Computed values

Crystal & Space group & Functional & Lowest zone-centre optic mode frequency (negative when imaginary) [1/cm] \\
\hline
ZnIn2GeO6 & No. 164 & MACE-MPA-0+D3(BJ) (machine-learned potential) & -32.71 \\